Simulation summary

HSE06 run on Si, substitutional Co (remark: less sure for a partly filled d or f shell; this method missed its lab check) finished: transition level above valence band (+1/0) = 0.13 eV, transition level below conduction band (+1/0) = 1.01 eV, transition level above valence band (0/-1) = 0.77 eV, transition level below conduction band (0/-1) = 0.37 eV; vs measured: Si (Fd-3m): defect level above the valence band 0.23 eV (for Co, donor, substitutional (uncertain)), defect level above the valence band 0.41 eV (single crystal, for Co, donor, substitutional, one of two donor levels), defect level above the valence band 0.39 eV (for Co, acceptor), defect level below the conduction band 0.53 eV (for Co, acceptor, defect configuration uncertain, Hall effect or DLTS)
HSE06 on r2SCAN geometries run on non-crystalline In–Ga–Zn oxide with [In]:[Ga]:[Zn] = 1:3:2, In atom (neighbours O at 2.05, 2.08, 2.14 and 2.28 Å; nearest metal Ga at 2.87 Å; 5.02 Å from the defect) at an O vacancy holding one H (charge 0; as H on metal; the missing O was bonded to 2 Ga and 1 Zn; nearest metals Ga at 1.9 Å, Zn at 1.9 Å, Ga at 2.5 Å, Ga at 3.2 Å and In at 3.4 Å) (remark: a learned potential made the glass; this form is never the stable one in HSE06) finished: net s spin on the atom (in its PAW sphere) = 0.077 electrons, net p spin on the atom (in its PAW sphere) = 0.042 electrons, net d spin on the atom (in its PAW sphere) = 0.018 electrons
HSE06-D3(BJ)//r2SCAN+rVV10 run on Cl-covered m-HfO₂(1̄11) (terminal: 2.3 nm⁻², bridging: 6.9 nm⁻²), bis(ethylcyclopentadienyl)ruthenium adsorbed, A = 1.31 nm² per cell (remark: not checked against measurements; includes the strain of a crowded layer) finished: molecular adsorption energy (negative if bound) = -0.86 eV
LAK on r2SCAN geometries run on amorphous In-Ga-Zn oxide (In:Ga:Zn = 2:1:1), In atom (bonded to 6 O; to 5 O without the defect; 3.82 Å from the defect) at an O vacancy holding one H (charge -1; as H on metal; the missing O was bonded to 1 In, 1 Ga and 1 Zn; nearest metals Zn at 1.9 Å, In at 2.2 Å, Ga at 2.4 Å, Ga at 3.0 Å and Ga at 3.4 Å) (remark: such values missed their lab check, which had only other elements; a learned potential made the glass; metals trap two of the electrons, and in HSE06 such forms are almost never as stable as charge +1; includes a lasting rearrangement of the glass) finished: quadrupole coupling C_Q of ¹¹⁵In = 257 MHz
rev-vdW-DF2 run on Cu substituting for one Si atom at a depth of 3.3 Å in Ni/Si-terminated NiSi(010), cell edges b₀ < a₀ < c₀ (remark: this method missed its lab check on pure metals) finished: substitution energy (Cu taken from solid Cu, Si returned to solid Si) = 1.17 eV, segregation energy (from the like site 5.0 Å deep, negative if this site is favored) = -0.08 eV
r2SCAN run on wurtzite Al0.75Sc0.25N with Mg on 2.08% of the cation sites and Hf on 2.08% of the cation sites, stress-free, one quasi-random Al34Sc12HfMgN48 cell, single domain (remark: not checked against measurements) finished: elastic constant C11 = 322 GPa, elastic constant C12 = 144 GPa, elastic constant C13 = 127 GPa, elastic constant C33 = 244 GPa, elastic constant C44 = 103 GPa
harmonic transition-state theory on RPBE//rev-vdW-DF2 run on reaction Al(acac)(CH3)* → Al(acac)* + CH3* on Al-terminated θ-CuAl2(001) precovered with 10.9 O per nm², 1.46 nm² cell, acac: acetylacetonate (remark: the surface itself rearranges; the layer rearranges into a lower form than its reference; the layer has a lower arrangement that the search missed; the barrier may be too high, as the path starts above the reactants' lowest state; counts from the reactant's rearranged layer; the top may be too high, as its layer is in a higher form than the reactant's; may include a further rebuilding of the surface; the path may rise further; only an estimate, as no saddle converged) finished: log10 of the forward rate constant in s⁻¹ (200 °C) = -23.1, log10 of the forward rate constant in s⁻¹ (300 °C) = -17.3, log10 of the forward rate constant in s⁻¹ (400 °C) = -13.3
transition-state theory on HSE06-D3(BJ)//r2SCAN+rVV10 run on amorphous MoO3 with 4.1 OH per nm² (a model of molybdenum's native oxide), reaction O-[C6H11]* + MoO2Cl2 → O-MoOCl2(O[C6H11])* at a full inhibitor layer of 3-hexyne (bound by hexyne + H* → C6H11*; 2.7 per nm²), 1.46 nm² cell, gas at 10 Pa (remark: not checked against measurements; one patch of a glass that a learned potential made; the product can fall back, so it assumes a further step that takes 1 s; with estimated vibrations) finished: log10 of the net rate per site in s⁻¹, ignoring competing reactions (250 °C) = -6.4, log10 of the net rate per site in s⁻¹, ignoring competing reactions (400 °C) = -7.2, log10 of the net rate per site in s⁻¹, ignoring competing reactions (550 °C) = -8.5
r2SCAN+rVV10 run on amorphous WO₃ slab with a surface OH density of 4.1 per nm², modeling the native oxide on tungsten, MoOCl4 adsorbed, A = 1.46 nm² per cell (remark: not checked against measurements; one patch of a glass that a learned potential made) finished: molecular adsorption energy (negative if bound) = -0.98 eV
transition-state theory on r2SCAN+rVV10 run on bare Cu(111) surface, HfCl4 adsorbed on a full inhibitor layer of 1-hexyne (bound by BuCCH → C6H9* + ½ H2; 6.1 per nm²), less one molecule per cell,, A = 1.48 nm² per cell (remark: not checked against measurements; the adsorbed precursor has a lower state, perhaps behind a barrier; with estimated vibrations) finished: Arrhenius activation energy of molecular desorption (250 °C) = 0.43 eV, log10 of the prefactor of molecular desorption in s⁻¹ (250 °C) = 16.5, log10 of the rate constant of molecular desorption in s⁻¹ (150 °C) = 11.3, log10 of the rate constant of molecular desorption in s⁻¹ (250 °C) = 12.3, log10 of the rate constant of molecular desorption in s⁻¹ (350 °C) = 12.9
ωB97M-V without VV10//ωB97X-D3(BJ) run on gaseous SnI2, name: tin diiodide (remark: not checked against measurements) finished: mean static electronic polarizability = 17.4 Å³
r2SCAN+rVV10 with HSE06 band edges run on 2H-WSe₂, substitutional Cl impurity at the Se site (remark: a further charge may be stable; this method missed its lab check) finished: highest stable charge = 1 e, lowest stable charge = 0.00 e
transition-state theory on HSE06-D3(BJ)//r2SCAN+rVV10 run on (2×1)-reconstructed Ge(100) surface with each dimer atom capped by a single H, etch step (*Ge)2(*GeH)GeH + HF(g) + H2O(g) → (*Ge)2GeHF + *GeH2 + H2O(g) (HF breaking the Ge-Ge dimer bond, with H2O as the proton's relay), simulation cell of 1.28 nm² (remark: r2SCAN+rVV10 missed its lab check on barriers) finished: log10 of the rate constant of crossing the barrier in s⁻¹ (from the adsorbed state, 25 °C) = -13.6, log10 of the rate constant of crossing the barrier in s⁻¹ (from the adsorbed state, 250 °C) = -2.7, log10 of the rate constant of crossing the barrier in s⁻¹ (from the adsorbed state, 600 °C) = 3.0
RPBE run on CoSi2 in Fm-3m, fluorite-type structure, under a constant hydrostatic pressure of 8 GPa, in tension along [100], other stresses relaxed, stress and strain counted from the hydrostatic state (remark: past the first instability in r2SCAN) finished: true tensile stress (at 15% tensile strain) = 14.8 GPa, true tensile stress (at 17.5% tensile strain) = 16.8 GPa, true tensile stress (at 20% tensile strain) = 19.2 GPa, true tensile stress (at 22.5% tensile strain) = 22.0 GPa, true tensile stress (at 25% tensile strain) = 24.9 GPa, true tensile stress (at 27.5% tensile strain) = 27.6 GPa
scalar-relativistic LDA run on silicon–lead neutral-atom pair in isolation, lowest-energy state found, with respect to the isolated atoms (remark: not checked against measurements; lacks spin-orbit coupling, which matters here) finished: interaction energy (1 Å apart) = 135.0 eV, interaction energy (1.1 Å apart) = 85.89 eV, interaction energy (1.2 Å apart) = 55.32 eV, interaction energy (1.3 Å apart) = 35.66 eV, interaction energy (1.4 Å apart) = 22.66 eV, interaction energy (1.5 Å apart) = 13.92 eV
optB88-vdW//rev-vdW-DF2 run on surface step CH₂CCHC* + O* → CHCCHC* + OH* on the (0001) face of ruthenium (remark: the same calculation in rev-vdW-DF2 missed its lab check) finished: activation barrier from the separately adsorbed reactants = 1.64 eV
HSE06 on r2SCAN geometries run on amorphous In-Zn oxide (In:Zn = 1:1), Zn atom (bonded to 4 O; 2.49 Å from the defect) at interstitial H (charge -1; as a hydroxyl; nearest metals Zn at 2.4 Å, Zn at 2.4 Å, Zn at 2.5 Å, In at 2.7 Å and In at 3.0 Å) (remark: such values missed their lab check; a learned potential made the glass; it may ionize in a larger cell; metals trap two of the electrons, and in HSE06 such forms are almost never as stable as charge +1) finished: quadrupole coupling C_Q of ⁶⁷Zn = 17.9 MHz
ωB97M-V/SMD//B3LYP-D4 run on Hf-O bond-breaking step in wet etching of HfO₂ (modeled by the Hf(OH)₃-OHf(OH)₃ cluster) by liquid water, neat H₂O, hydrolytic route, 3 added explicit H₂O (remark: this method missed its lab check; the metal has fewer neighbors than in many solids, so may react far more easily than its film; the metal may hold too few waters; ωB97M-V's barriers on metals are below measured ones; forms with a further bridge, which can be much lower, were left out) finished: Gibbs energy barrier at 25 °C (largest rise from the reactants or any minimum reached first) = 65.8 kJ/mol, log10 of the Eyring rate per bond in s⁻¹ (25 °C, in pure water) = 1.3
CCSD(T)//ωB97X-D3(BJ) run on F atom elimination from MnF₂ upon gas-phase electron capture to leave the MnF⁻ anion (remark: not checked against measurements) finished: thermochemical threshold energy at 0 K = 4.38 eV
optB88-vdW//rev-vdW-DF2 run on H atom transfer from adsorbed CH₃CHCH₃ to the Al-terminated Al₃Ti(110) surface, leaving CH₃CCH₃* (remark: the same calculation in rev-vdW-DF2 missed its lab check) finished: activation barrier from the adsorbed reactant = 1.49 eV
r2SCAN+rVV10 run on H-free amorphous silicon oxycarbide with 9 at.% C (Si₄₂C₁₀O₆₄ model), reaction Si-C + H2 → Si-H + H-C of one molecule with one Si-C bond, at one 1.98 Å bond picked for a low transition state and for a low product, with the attacked Si bonded to 3 O and 1 C, and the leaving C to 4 Si at angles of 108°, 108° and 120° to the bond, at the transition state (remark: the glass is a bond-switching model; other bonds change too) finished: Bader charge of the attacked Si = 3.14 e, Bader charge of the leaving C = -2.67 e, Bader charge of the molecule's attacking H = 0.00 e, Bader charge of the transferred H = -0.12 e
ωB97M-V//ωB97X-D3(BJ) run on gaseous PdI, name: palladium monoiodide finished: I 5p share of the orbital emptied by vertical ionization = 92 %, Pd 4d share of the orbital emptied by vertical ionization = 8 %, root-mean-square radius of the orbital emptied by vertical ionization = 1.6 Å
r2SCAN run on MoP in P6̄m2, no. 187, free-standing 0.76 nm diameter [0001] nanowire, 10-atom Mo₅P₅ repeat unit (remark: not checked against measurements; magnetic here, unlike the bulk, perhaps spuriously) finished: excess energy over the bulk crystal (0 K) = 0.986 eV/atom, excess energy per nominal surface area (0 K) = 2.08 J/m²
LAK on r2SCAN geometries run on non-crystalline In–Ga–Zn oxide with [In]:[Ga]:[Zn] = 1:4:1, Ga atom (bonded to 5 O; 3.62 Å from the defect) at interstitial H (charge -1; as H on metal; nearest metals Zn at 1.6 Å, Ga at 1.8 Å, Ga at 2.7 Å, Ga at 3.4 Å and Ga at 3.4 Å) (remark: such values missed their lab check; a learned potential made the glass; usually not the lowest form at this charge) finished: quadrupole coupling C_Q of ⁷¹Ga = -18.3 MHz